Calculations on Mg3N3Y [P6_3/mmc] with the study of doping limits (r2SCAN, against HSE06's band edges) yield an E_pin(p-type) − E_VBM of 0.69 eV, an EC − EF at the n-type doping limit of 0.41 eV and a larger of the n-type and p-type doping limits of 0.69 eV.
Calculations on Nb2S6TiY [P6_322] with r2SCAN yield a bulk elastic modulus of 83 GPa.
Calculations on Cu2NiReTe4 [Fmm2] with r2SCAN+rVV10 yield a density ρ of 7.85 g/cm^3, a crystal binding energy relative to isolated atoms of 3.81 eV/atom and a N(EF) of 0.472 per eV per atom.
With r2SCAN, we obtain for Ta2Ag2Al2C [P-3m1] a calculated E_gap of 0.00 eV.
Calculations on Bi5La3O12 [I2_13] with r2SCAN+U yield a magnetic moment of 0.00 Bohr magnetons per atom.
Calculations on Ag2Cl4Zn [Fd-3m] with LAK yield a density ρ of 4.18 g/cm^3.
Calculations on the (131) surface of LaNiSi2 [Cmcm] (no spin) with r2SCAN yield a surface energy σ of 1.26 J/m2.
Calculations on AsCNbZr [P-6m2] with r2SCAN yield a modulus of rigidity of 127 GPa and an elastic modulus (E) of 312 GPa.
Calculations on HoLiS2 [R-3m] with r2SCAN yield a bulk elastic modulus of 53 GPa.
With r2SCAN+U, we obtain for Fe2W2MoO12 [P21/c] a modulus of rigidity of 28 GPa and an elastic modulus (E) of 56 GPa.
With r2SCAN+rVV10, we obtain for Bi10Se3 [R-3m] a bulk elastic modulus of 34 GPa.
With r2SCAN+rVV10, we obtain for ordered In0.125Ga0.875N [Cm] a cell volume per atom of 11.8 A^3/atom.
Calculations on the (100) surface of As8HfMgO32Sc6 [I-42m] with r2SCAN yield a surface energy σ of 0.98 J/m2.
Calculations on FePt [P4/nmm] with r2SCAN yield a calculated E_gap of 0.00 eV. When FePt (P4/mmm) is measured, the band gap is 0 eV (metallic, no gap).
Calculations on KSr5Ni8Zn4Ge7As5 [P4mm] with r2SCAN yield a cell volume per atom of 19.5 A^3/atom.
With r2SCAN, we obtain for As2Br3Cd4Cs5Te2 [P4/mmm] a cell volume per atom of 36.5 A^3/atom.
With r2SCAN, we obtain for C_i in Pd16Si7Zr6 [R3m] a binding energy Eb of one inserted C atom of 1.72 eV, a V(host + one C atom) − V(host) of -2.4 Å3 and a M_tot(host cell + one C atom) − M_tot(host cell) of 0.00 μB.
With RPBE, we obtain for N8Ta3Ti5 [Im-3m] (compare: mixture) a RPBE equilibrium volume of 10.24 A^3/atom and an energy of formation E_f at the RPBE level of -1.230 eV/atom.
Calculations on Ag3Hg2Sc [C2/m] with r2SCAN yield a density ρ of 11.01 g/cm^3, a formation energy ΔEcp relative to the most competing phases of 44 meV per atom, a crystal binding energy relative to isolated atoms of 2.41 eV/atom and a N(EF) of 0.40 per eV per atom.
With r2SCAN, we obtain for RbHf2P3 [P-3m1] a magnetic moment of 0.00 Bohr magnetons per atom.
Calculations on H_i in Al6Gd5LaO18 [P321] with r2SCAN yield a V(host + one H atom) − V(host) of 7.3 Å3 and a M_tot(host cell + one H atom) − M_tot(host cell) of -0.29 μB.
Calculations on the (102) surface of BaCoGa6 [P4/mmm] with r2SCAN yield a surface energy σ of 0.88 J/m2.
With r2SCAN, we obtain for Ag21Be3Mg8 [R3m] a calculated E_gap of 0.00 eV.
With r2SCAN, we obtain for Co3Ir2Pt [P3m1] a cell volume per atom of 13.1 A^3/atom.
Calculations on InGaSe3 [R3m] with r2SCAN+rVV10 yield a formation energy of -0.67 eV/atom.
Calculations on Mg29O40Sc2Zn8 [Pmm2] with r2SCAN yield a density ρ of 4.30 g/cm^3, a formation energy ΔEcp relative to the most competing phases of 44 meV per atom and a crystal binding energy relative to isolated atoms of 5.03 eV/atom.
With r2SCAN, we obtain for the (114) surface of Al4CoGaNiZr [I4mm] a surface energy σ of 1.76 J/m2.
Calculations on AlLi3N2 [Ia-3] with r2SCAN+rVV10 yield a Wulff-averaged surface energy of 1.28 J/m2, a flatness of the equilibrium crystal habit of 1, an elongation of the equilibrium crystal shape of 1 and an energy of formation of a 5 nm nanocrystal of -0.926 eV/atom.
Calculations on RbCa2Mo2O8(OH)·H2O [Cc] with HSE06 yield a cell volume per atom of 15.0 A^3/atom.
Calculations on V_Mo⁰ in Ge2Mo2NbTe5 [I-42m] (Mo-rich) with r2SCAN+rVV10 yield a ΔEf of 2.23 eV.
With HSE06, we obtain for Ba2O8Th3 [P-1] a calculated smallest direct gap of 4.48 eV, a density ρ of 7.47 g/cm^3 and a formation energy ΔEcp relative to the most competing phases of 88 meV per atom.
With r2SCAN, we obtain for the (21-31) surface of Fe6PSi2 [P-62m] a surface energy σ of 1.83 J/m2.